compound	case	functional	remark	result
amorphous indium-gallium oxide (1:5 In:Ga)	O atom (bonded to 3 Ga; 3.17 Å from the defect) at an O vacancy with two H 3.9 and 4.1 Å away (charge 0; as two H on metals; the missing O was bonded to 3 Ga; the metals nearest to the vacant site are Ga at 2.1 Å, Ga at 2.1 Å, Ga at 2.8 Å, Ga at 2.9 Å and Ga at 2.9 Å)	HSE06 on r2SCAN geometries	such values missed their lab check; a learned potential made the glass; includes a lasting rearrangement of the glass	nuclear quadrupole coupling constant C_Q of ¹⁷O 6.57 MHz
amorphous indium-gallium oxide (2:1 In:Ga)	O atom (bonded to 2 In and 2 Ga at 1.91 to 2.26 Å), defect-free, melt-quenched sample 7	r2SCAN with semicore states	such values missed their lab check; a learned potential made the glass	nuclear quadrupole coupling constant C_Q of ¹⁷O -1.50 MHz
amorphous Ga-Zn oxide (Ga:Zn = 5:1)	O atom (bonded to 2 Ga and 2 Zn; 3.12 Å from the defect) at interstitial H (charge -1; as a hydroxyl; nearest metals Ga at 2.4 Å, Ga at 2.6 Å, Zn at 2.7 Å, Ga at 3.0 Å and Ga at 3.2 Å)	HSE06 on r2SCAN geometries	such values missed their lab check; a learned potential made the glass; metals trap two of the electrons; includes a lasting rearrangement of the glass	nuclear quadrupole coupling constant C_Q of ¹⁷O -3.38 MHz
amorphous indium-zinc oxide (1:3 In:Zn)	O atom (bonded to 1 In and 3 Zn; 3.24 Å from the defect) at an O vacancy (charge 0; the missing O was bonded to 4 Zn; nearest metals Zn at 1.6 Å, Zn at 1.8 Å, Zn at 1.9 Å, Zn at 2.1 Å and Zn at 3.5 Å)	r2SCAN meta-GGA	such values missed their lab check; a learned potential made the glass	nuclear quadrupole coupling constant C_Q of ¹⁷O 2.63 MHz; asymmetry parameter of the nuclear quadrupole interaction 0.36
amorphous phase of In-Ga-Zn-O with 4:1:1 cation stoichiometry	O atom (bonded to 4 In; 3.88 Å from the defect) at an O vacancy holding two H (charge 0; as two H on metals; the missing O was bonded to 3 In; nearest metals In at 2.1 Å, In at 2.2 Å, In at 2.2 Å, In at 3.0 Å and In at 3.4 Å)	LAK on r2SCAN geometries	such values missed their lab check; a learned potential made the glass	nuclear quadrupole coupling constant C_Q of ¹⁷O 2.20 MHz
amorphous phase of In-Ga-Zn-O with 1:4:1 cation stoichiometry	O atom (neighbours Ga at 1.85 Å (which has 3 O), Ga at 1.89 Å (4 O), Ga at 1.90 Å (5 O); 2.15 Å from the defect) at an O vacancy holding one H (charge +1; as H on metal; the missing O was bonded to 3 Ga; nearest metals Ga at 1.7 Å, Ga at 1.9 Å, Ga at 2.4 Å, Ga at 3.6 Å and Ga at 3.8 Å)	r2SCAN meta-GGA	such values missed their lab check; a learned potential made the glass	nuclear quadrupole coupling constant C_Q of ¹⁷O 6.24 MHz; asymmetry parameter of the nuclear quadrupole interaction 0.04
amorphous In-Ga-Zn oxide (In:Ga:Zn = 2:3:1)	O atom (bonded to 2 In and 2 Zn; 2.59 Å from the defect) at an O vacancy with one H 2.9 Å away (charge -1; as H on metal; the missing O was bonded to 1 In and 2 Ga; the metals nearest to the vacant site are Ga at 1.4 Å, Ga at 1.6 Å, In at 2.2 Å, Ga at 2.8 Å and Ga at 3.5 Å)	r2SCAN meta-GGA	such values missed their lab check; a learned potential made the glass; metals trap two of the electrons, and in HSE06 such forms are almost never as stable as charge +1	nuclear quadrupole coupling constant C_Q of ¹⁷O 1.18 MHz; asymmetry parameter of the nuclear quadrupole interaction 0.73
amorphous indium-gallium oxide (1:2 In:Ga)	O atom (bonded to 1 In and 2 Ga; to 2 In and 2 Ga without the defect; 3.41 Å from the defect) at interstitial H (charge -1; as a hydroxyl; nearest metals In at 2.5 Å, In at 2.5 Å, In at 2.5 Å, Ga at 2.9 Å and Ga at 3.1 Å)	r2SCAN meta-GGA	such values missed their lab check; a learned potential made the glass; metals trap two of the electrons, and in HSE06 such forms are almost never as stable as charge +1; includes a lasting rearrangement of the glass	nuclear quadrupole coupling constant C_Q of ¹⁷O 6.04 MHz; asymmetry parameter of the nuclear quadrupole interaction 0.35
amorphous phase of In-Ga-Zn-O with 1:1:4 cation stoichiometry	O atom (bonded to 1 In, 2 Ga and 1 Zn at 1.86 to 2.17 Å), defect-free, melt-quenched sample 6	r2SCAN with semicore states	such values missed their lab check; a learned potential made the glass	nuclear quadrupole coupling constant C_Q of ¹⁷O -2.32 MHz
Ga2O3 in the amorphous phase	O atom (bonded to 3 Ga; 3.50 Å from the defect) at an O vacancy with one H 3.0 Å away (charge -1; as H on metal; the missing O was bonded to 3 Ga; the metals nearest to the vacant site are Ga at 1.0 Å, Ga at 1.8 Å, Ga at 2.5 Å, Ga at 3.0 Å and Ga at 3.2 Å)	r2SCAN meta-GGA	such values missed their lab check; a learned potential made the glass; metals trap two of the electrons; includes a lasting rearrangement of the glass	nuclear quadrupole coupling constant C_Q of ¹⁷O 6.48 MHz; asymmetry parameter of the nuclear quadrupole interaction 0.15
amorphous indium-gallium oxide (3:1 In:Ga)	O atom (bonded to 3 In; to 4 In without the defect; 2.14 Å from the defect) at interstitial H (charge -1; as a hydroxyl; nearest metals In at 2.5 Å, In at 2.5 Å, In at 2.8 Å, In at 3.0 Å and In at 3.3 Å)	LAK on r2SCAN geometries	such values missed their lab check; a learned potential made the glass; it may ionize in a larger cell; metals trap two of the electrons, and in HSE06 such forms are almost never as stable as charge +1; includes a lasting rearrangement of the glass	nuclear quadrupole coupling constant C_Q of ¹⁷O 3.60 MHz
amorphous gallium-zinc oxide (1:5 Ga:Zn)	O atom (bonded to 3 Zn; 2.98 Å from the defect) at an O vacancy holding one H (charge -1; as H on metal; the missing O was bonded to 5 Zn; nearest metals Zn at 2.0 Å, Zn at 2.0 Å, Zn at 2.2 Å, Zn at 2.4 Å and Zn at 2.5 Å)	LAK on r2SCAN geometries	such values missed their lab check; a learned potential made the glass; it may ionize in a larger cell; metals trap two of the electrons, and in HSE06 such forms are almost never as stable as charge +1	nuclear quadrupole coupling constant C_Q of ¹⁷O 3.04 MHz
amorphous indium-zinc oxide (5:1 In:Zn)	O atom (bonded to 3 In and 1 Zn; to 3 In without the defect; 3.32 Å from the defect) at interstitial H (charge -1; as H on metal; nearest metals In at 1.9 Å, In at 2.0 Å, Zn at 2.7 Å, In at 2.9 Å and In at 3.5 Å)	r2SCAN meta-GGA	such values missed their lab check; a learned potential made the glass; usually not the lowest form at this charge; includes a lasting rearrangement of the glass	nuclear quadrupole coupling constant C_Q of ¹⁷O -3.14 MHz; asymmetry parameter of the nuclear quadrupole interaction 0.61
amorphous indium-zinc oxide (1:2 In:Zn)	O atom (bonded to 1 In and 2 Zn; 3.75 Å from the defect) at interstitial H (charge +1; as a hydroxyl; nearest metals In at 2.5 Å, In at 2.5 Å, In at 2.6 Å, In at 2.7 Å and In at 3.5 Å)	LAK on r2SCAN geometries	such values missed their lab check; a learned potential made the glass; includes a lasting rearrangement of the glass	nuclear quadrupole coupling constant C_Q of ¹⁷O 3.67 MHz
amorphous phase of In-Ga-Zn-O with 3:2:1 cation stoichiometry	O atom (neighbours Ga at 1.82 Å (which has 4 O), In at 2.13 Å (6 O), In at 2.19 Å (6 O); 3.36 Å from the defect) at an O vacancy (charge +2; the missing O was bonded to 1 In and 2 Ga; nearest metals In at 2.3 Å, Ga at 2.3 Å, Ga at 2.4 Å, In at 2.9 Å and In at 3.4 Å)	LAK on r2SCAN geometries	such values missed their lab check; a learned potential made the glass; includes a lasting rearrangement of the glass; the sign means little, as η is near 1	nuclear quadrupole coupling constant C_Q of ¹⁷O 4.94 MHz; asymmetry parameter of the nuclear quadrupole interaction 1
amorphous InGaZnO4 (cooled at 3 K/ps)	O atom (bonded to 1 In, 2 Ga and 1 Zn; 2.99 Å from the defect) at an O vacancy with one H 2.9 Å away (charge -1; as H on metal; the missing O was bonded to 3 In; the metals nearest to the vacant site are In at 1.9 Å, In at 1.9 Å, In at 2.0 Å, Zn at 2.9 Å and Ga at 3.5 Å)	LAK on r2SCAN geometries	such values missed their lab check; a learned potential made the glass; metals trap two of the electrons, and in HSE06 such forms are almost never as stable as charge +1; includes a lasting rearrangement of the glass	nuclear quadrupole coupling constant C_Q of ¹⁷O -2.06 MHz
amorphous In-Ga-Zn oxide (In:Ga:Zn = 2:1:1)	O atom (bonded to 1 In and 2 Ga; 2.86 Å from the defect) at an O vacancy holding one H (charge +1; as H on metal; the missing O was bonded to 3 In and 1 Zn; nearest metals In at 2.0 Å, Zn at 2.0 Å, In at 2.3 Å, In at 2.4 Å and Ga at 3.2 Å)	HSE06 on r2SCAN geometries	such values missed their lab check; a learned potential made the glass	nuclear quadrupole coupling constant C_Q of ¹⁷O 5.63 MHz
amorphous indium-zinc oxide (1:1 In:Zn)	O atom (bonded to 3 In and 1 Zn; 2.94 Å from the defect) at an O vacancy (charge 0; the missing O was bonded to 2 In and 2 Zn; nearest metals In at 1.7 Å, In at 2.0 Å, Zn at 2.1 Å, Zn at 2.5 Å and In at 3.6 Å)	r2SCAN meta-GGA	such values missed their lab check; a learned potential made the glass	nuclear quadrupole coupling constant C_Q of ¹⁷O -2.56 MHz; asymmetry parameter of the nuclear quadrupole interaction 0.56
In2O3 in the amorphous phase	O atom (bonded to 4 In; 2.76 Å from the defect) at interstitial H (charge -1; as a hydroxyl; nearest metals In at 2.4 Å, In at 2.5 Å, In at 2.7 Å, In at 2.9 Å and In at 2.9 Å)	LAK on r2SCAN geometries	such values missed their lab check; a learned potential made the glass; it may ionize in a larger cell; metals trap two of the electrons, and in HSE06 such forms are almost never as stable as charge +1; includes a lasting rearrangement of the glass	nuclear quadrupole coupling constant C_Q of ¹⁷O -1.23 MHz
amorphous phase of In-Ga-Zn-O with 1:2:1 cation stoichiometry	O atom (bonded to 1 In and 2 Ga at 1.82 to 2.15 Å), defect-free, melt-quenched sample 7	LAK on r2SCAN geometries	such values missed their lab check; a learned potential made the glass	nuclear quadrupole coupling constant C_Q of ¹⁷O 5.95 MHz
amorphous phase of In-Ga-Zn-O with 3:1:2 cation stoichiometry	O atom (bonded to 1 In and 2 Zn; 1.46 Å from the defect) at interstitial H (charge -1; as a hydroxyl; nearest metals Ga at 2.3 Å, Zn at 2.5 Å, In at 2.6 Å, In at 2.8 Å and Zn at 2.8 Å)	r2SCAN meta-GGA	such values missed their lab check; a learned potential made the glass; it may ionize in a larger cell; metals trap two of the electrons, and in HSE06 such forms are almost never as stable as charge +1	nuclear quadrupole coupling constant C_Q of ¹⁷O 2.82 MHz; asymmetry parameter of the nuclear quadrupole interaction 0.78
amorphous Ga-Zn oxide (Ga:Zn = 2:1)	O atom (bonded to 2 Ga and 1 Zn; 2.95 Å from the defect) at an O vacancy holding two H (charge +2; as one H on metal and a hydroxyl; the missing O was bonded to 2 Ga and 1 Zn; nearest metals Zn at 1.7 Å, Ga at 1.8 Å, Ga at 3.1 Å, Ga at 3.3 Å and Ga at 3.3 Å)	r2SCAN meta-GGA	such values missed their lab check; a learned potential made the glass; includes a lasting rearrangement of the glass	nuclear quadrupole coupling constant C_Q of ¹⁷O 5.53 MHz; asymmetry parameter of the nuclear quadrupole interaction 0.43
amorphous indium-zinc oxide (2:1 In:Zn)	O atom (bonded to 3 In and 1 Zn; 3.88 Å from the defect) at an O vacancy (charge +2; the missing O was bonded to 2 In and 1 Zn; nearest metals In at 2.1 Å, Zn at 2.4 Å, In at 3.0 Å, Zn at 3.0 Å and In at 3.2 Å)	HSE06 on r2SCAN geometries	such values missed their lab check; a learned potential made the glass; includes a lasting rearrangement of the glass	nuclear quadrupole coupling constant C_Q of ¹⁷O 1.95 MHz
amorphous phase of In-Ga-Zn-O with 2:1:2 cation stoichiometry	O atom (neighbours Zn at 1.92 Å (which has 4 O), Zn at 2.00 Å (4 O), In at 2.09 Å (5 O), Zn at 2.50 Å (4 O); 3.13 Å from the defect) at interstitial H (charge -1; as H on metal; nearest metals Zn at 1.6 Å, Ga at 2.9 Å, In at 3.0 Å, Zn at 3.0 Å and In at 3.5 Å)	r2SCAN meta-GGA	such values missed their lab check; a learned potential made the glass; usually not the lowest form at this charge; the sign means little, as η is near 1	nuclear quadrupole coupling constant C_Q of ¹⁷O -3.46 MHz; asymmetry parameter of the nuclear quadrupole interaction 0.91
amorphous gallium-zinc oxide (1:2 Ga:Zn)	O atom (bonded to 1 Ga and 3 Zn; 2.89 Å from the defect) at an O vacancy (charge +2; the missing O was bonded to 1 Ga and 3 Zn; nearest metals Zn at 2.3 Å, Zn at 2.8 Å, Zn at 3.3 Å, Zn at 3.3 Å and Zn at 3.6 Å)	HSE06 on r2SCAN geometries	such values missed their lab check; a learned potential made the glass; includes a lasting rearrangement of the glass	nuclear quadrupole coupling constant C_Q of ¹⁷O 2.69 MHz
amorphous indium-zinc oxide (1:5 In:Zn)	O atom (bonded to 4 Zn; 3.01 Å from the defect) at interstitial H (charge -1; as H on metal; nearest metals Zn at 1.6 Å, Zn at 1.7 Å, Zn at 2.9 Å, Zn at 3.2 Å and Zn at 3.2 Å)	LAK on r2SCAN geometries	such values missed their lab check; a learned potential made the glass; usually not the lowest form at this charge; includes a lasting rearrangement of the glass	nuclear quadrupole coupling constant C_Q of ¹⁷O 1.43 MHz
amorphous phase of In-Ga-Zn-O with 5:1:3 cation stoichiometry	O atom (bonded to 3 In and 1 Zn at 2.12 to 2.19 Å), defect-free, melt-quenched sample 5	r2SCAN with semicore states	such values missed their lab check; a learned potential made the glass	nuclear quadrupole coupling constant C_Q of ¹⁷O 2.15 MHz
amorphous phase of In-Ga-Zn-O with 3:1:1 cation stoichiometry	O atom (bonded to 2 In and 1 Zn; to 2 In and 2 Zn without the defect; 3.37 Å from the defect) at an O vacancy (charge 0; the missing O was bonded to 2 In and 2 Zn; nearest metals Zn at 1.5 Å, In at 1.9 Å, In at 2.3 Å, Zn at 2.3 Å and Zn at 3.5 Å)	HSE06 on r2SCAN geometries	such values missed their lab check; a learned potential made the glass; it may ionize in a larger cell; the sign means little, as η is near 1	nuclear quadrupole coupling constant C_Q of ¹⁷O -3.57 MHz
amorphous indium-gallium oxide (1:1 In:Ga)	O atom (bonded to 3 In and 1 Ga; 3.67 Å from the defect) at an O vacancy holding one H (charge -1; as H on metal; the missing O was bonded to 3 In and 1 Ga; nearest metals Ga at 1.7 Å, In at 2.0 Å, In at 2.4 Å, In at 2.7 Å and In at 2.9 Å)	LAK on r2SCAN geometries	such values missed their lab check; a learned potential made the glass; the structure isn't a minimum in HSE06; it may ionize in a larger cell; metals trap two of the electrons, and in HSE06 such forms are almost never as stable as charge +1	nuclear quadrupole coupling constant C_Q of ¹⁷O 3.83 MHz
amorphous phase of In-Ga-Zn-O with 2:1:3 cation stoichiometry	O atom (bonded to 2 In, 1 Ga and 1 Zn; 3.60 Å from the defect) at an O vacancy holding two H (charge 0; as two H on metals; the missing O was bonded to 4 In; nearest metals In at 2.2 Å, In at 2.3 Å, In at 2.4 Å, In at 2.8 Å and Zn at 3.0 Å)	r2SCAN meta-GGA	such values missed their lab check; a learned potential made the glass	nuclear quadrupole coupling constant C_Q of ¹⁷O -2.95 MHz; asymmetry parameter of the nuclear quadrupole interaction 0.45
amorphous phase of In-Ga-Zn-O with 1:1:2 cation stoichiometry	O atom (bonded to 2 In and 1 Zn; 3.69 Å from the defect) at an O vacancy with one H 4.3 Å away (charge -1; as H on metal; the missing O was bonded to 2 In and 2 Zn; the metals nearest to the vacant site are In at 1.7 Å, Zn at 1.9 Å, Zn at 2.0 Å, Zn at 2.6 Å and Zn at 3.3 Å)	LAK on r2SCAN geometries	such values missed their lab check; a learned potential made the glass; it may ionize in a larger cell; metals trap two of the electrons, and in HSE06 such forms are almost never as stable as charge +1; includes a lasting rearrangement of the glass; the sign means little, as η is near 1	nuclear quadrupole coupling constant C_Q of ¹⁷O 2.69 MHz
amorphous gallium-zinc oxide (1:1 Ga:Zn)	O atom (bonded to 1 Ga and 3 Zn; 3.03 Å from the defect) at interstitial H (charge -1; as a hydroxyl; nearest metals Ga at 2.5 Å, Zn at 2.6 Å, Zn at 2.7 Å, Ga at 2.7 Å and Ga at 3.6 Å)	HSE06 on r2SCAN geometries	such values missed their lab check; a learned potential made the glass; metals trap two of the electrons; includes a lasting rearrangement of the glass	nuclear quadrupole coupling constant C_Q of ¹⁷O 2.54 MHz